At the DFT (PBEsol) level, Ta₂W₃Ge₂Si₈ (space group Fmm2, #42) (+2% (001) biaxial strain) shows a density of states within about 0.4 eV of the Fermi level of 0.257 states/eV per atom, an energy relative to the unstrained cell of 15.40 meV/atom and a mean in-plane stress, positive in tension of 8.488 GPa.
According to DFT (PBEsol), VCo₂NiSi₂ (space group Pmn2₁, #31) (external pressure of 2 GPa) has a density of states within about 0.4 eV of the Fermi level of 0.980 states/eV per atom.
According to r2SCAN meta-GGA, Ga4Al2N3As3 (space group P3m1) (-2% biaxial strain in the (0001) plane) has a density of states within about 0.4 eV of the Fermi level of 0.074 states/eV per atom, an energy relative to the unstrained cell of 8.317 meV/atom and a mean in-plane stress, positive in tension of -4.153 GPa.
At the DFT-LDA level, ordered Ta₀.₅Nb₀.₅N (space group Cm, #8) shows a density of states within about 0.4 eV of the Fermi level of 0.131 states/eV per atom.
According to TPSS, NbW₃Se₈ (space group Imm2, #44) (+4.5% shear, axes [001] and [010]) (remark: doubtful) has a density of states within about 0.4 eV of the Fermi level of 0.262 states/eV per atom.
At the r²SCAN+D3(BJ)-ATM level, Hf₂ZrNbO₈ (space group R3m, #160) (fixed Hf₂ZrGeO₈ cell) (remark: doubtful) shows a density of states within about 0.4 eV of the Fermi level of 0.323 states/eV per atom.
According to LDA (VWN), Nb2Mo2Ge3Si5 (space group Amm2) has a density of states within about 0.4 eV of the Fermi level of 0.303 states/eV per atom.
According to r²SCAN+D3(BJ), BiNbTe₄ (space group P2₁/m, #11) (external pressure of 2 GPa) has a density of states within about 0.4 eV of the Fermi level of 0.589 states/eV per atom.
At the DFT (PBE) level, Mo3W5N8 (space group Cm) shows a density of states within about 0.4 eV of the Fermi level of 0.394 states/eV per atom.
According to DFT (PBEsol), MnAuNiIn (space group P4₂/mmc, #131) has a density of states within about 0.4 eV of the Fermi level of 0.768 states/eV per atom, a spin polarisation near the Fermi level of -48.23 %, a largest spin moment on one atom of 3.567 μB and an energy relative to the F-43m order of 29.98 meV/atom.
At the DFT-LDA level, orthorhombic Mo₂C (external pressure of 2.5 GPa) shows a density of states within about 0.4 eV of the Fermi level of 0.547 states/eV per atom.
At the r2SCAN meta-GGA level, LiZn2O3 (space group C2/c) (remark: doubtful) shows a density of states within about 0.4 eV of the Fermi level of 0.577 states/eV per atom.
According to DFT (PBEsol), SnPbGeSi (space group Pmm2, #25) (+3% (001) biaxial strain) has a density of states within about 0.4 eV of the Fermi level of 0.120 states/eV per atom, an energy relative to the unstrained cell of 11.74 meV/atom and a mean in-plane stress, positive in tension of 2.072 GPa.
At the TPSS level, NbTaTi₆Si₈ (space group Pmm2, #25) shows a density of states within about 0.4 eV of the Fermi level of 0.591 states/eV per atom.
At the DFT (PBE) level, Ta₃V₇Ge₆ (space group P6̄2m, #189) (+1.5% (101̄0) biaxial strain) shows a density of states within about 0.4 eV of the Fermi level of 0.757 states/eV per atom, an energy relative to the unstrained cell of 7.678 meV/atom and a mean in-plane stress, positive in tension of 4.940 GPa.
According to DFT-LDA, V₆CN₅ (space group P2/m, #10) (+1% (001) biaxial strain) has a density of states within about 0.4 eV of the Fermi level of 0.806 states/eV per atom.
At the DFT-LDA level, ordered FeGe₀.₅Si₀.₅ (space group P6̄m2, #187) shows a density of states within about 0.4 eV of the Fermi level of 0.871 states/eV per atom, a spin polarisation near the Fermi level of -56.27 % and a largest spin moment on one atom of 1.095 μB.
At the DFT (PBEsol) level, ZnNi₂O₄ (space group Imma, #74) (-1.5% strain applied along the [100] axis) shows a density of states within about 0.4 eV of the Fermi level of 0.548 states/eV per atom, a spin polarisation near the Fermi level of 14.14 %, a largest spin moment on one atom of 0.984 μB, an energy relative to the unstrained cell of 0.924 meV/atom and a uniaxial stress, positive in tension of -2.235 GPa.
According to DFT-LDA, ZrAl₅C₆ (space group C2/m, #12) (+1.5% shear, axes [010] and [001]) has a density of states within about 0.4 eV of the Fermi level of 0.523 states/eV per atom.
At the rSCAN level, ordered Ta₀.₅Nb₀.₅C (space group P6̄, #174) shows a density of states within about 0.4 eV of the Fermi level of 0.463 states/eV per atom.
At the DFT (PBEsol) level, VNbSe₄ (space group P2₁/c, #14) shows a density of states within about 0.4 eV of the Fermi level of 0.620 states/eV per atom, a spin polarisation near the Fermi level of 22.69 % and a largest spin moment on one atom of 1.197 μB.
According to DFT (PBEsol), VS₂ (space group Pa3̄, #205) (under biaxial strain of +2% in the (001) plane, other dimensions fixed) (remark: doubtful) has a density of states within about 0.4 eV of the Fermi level of 0.937 states/eV per atom, a spin polarisation near the Fermi level of 52.98 % and an energy relative to the unstrained cell of 10.58 meV/atom.
According to DFT (PBE), PtSi₅C₅Sn (space group P3m1, #156) (+1.6% strain applied along the [11̄00] axis) has a density of states within about 0.4 eV of the Fermi level of 0.114 states/eV per atom.
According to DFT-LDA, Re₄S₃Se₃Te₂ (space group P3m1, #156) has a density of states within about 0.4 eV of the Fermi level of 0.825 states/eV per atom, a largest spin moment on one atom of 0.000 μB and a spin polarisation near the Fermi level of 0.66 %.
According to r2SCAN meta-GGA, WTiV₂O₈ (space group Pm, #6) (+5.4% shear, axes [010] and [001]) has a density of states within about 0.4 eV of the Fermi level of 0.298 states/eV per atom, a spin polarisation near the Fermi level of 80.03 % and a largest spin moment on one atom of 1.637 μB.
At the DFT-LDA level, Sn2Mo2S7Se (space group Pm) shows a density of states within about 0.4 eV of the Fermi level of 0.362 states/eV per atom.
At the DFT (PBEsol) level, ordered Ta₀.₅Nb₀.₅W (space group C2/m, #12) (C2/m-type order, 67% pairs of dissimilar atoms) shows a density of states within about 0.4 eV of the Fermi level of 0.662 states/eV per atom and an energy relative to the P2/m order of -3.408 meV/atom.
According to revPBE, InCuO (space group Aem2, #39) has a density of states within about 0.4 eV of the Fermi level of 0.192 states/eV per atom.
According to LDA (VWN), HfZr₂Ti₃N₆ (space group Cm, #8) (+3% (001) biaxial strain) has a density of states within about 0.4 eV of the Fermi level of 0.411 states/eV per atom.
At the DFT (PBEsol) level, FeNi₂ (space group Cmmm, #65) shows a density of states within about 0.4 eV of the Fermi level of 0.899 states/eV per atom, a spin polarisation near the Fermi level of -54.83 %, a largest spin moment on one atom of 2.667 μB and an energy relative to the I4/mmm order of -16.59 meV/atom.
According to DFT-LDA, C14 TaMn₂ (-0.8% (0001) biaxial strain) has a density of states within about 0.4 eV of the Fermi level of 1.409 states/eV per atom.
At the DFT (PBEsol) level, Ti3Ta3C4Si2 (space group P3m1) (+4.5% biaxial strain in the (10-10) plane) (remark: doubtful: the average over energy may be far from the value at the Fermi level itself, and can even change the other way) shows a density of states within about 0.4 eV of the Fermi level of 0.384 states/eV per atom.